Q: What does DFT-r2SCAN give for the O interstitial in N1 V2 in P-31m (another low-energy site, O coordinated by 6 V and 1 N, host N displaced off its lattice sites, 1.89 Å from the nearest ideal V site)?
A: The closest O-V contact is 1.97 angstrom, the closest O-N contact is 2.50 angstrom and the distance from O to the nearest N vacancy is 2.1 angstrom.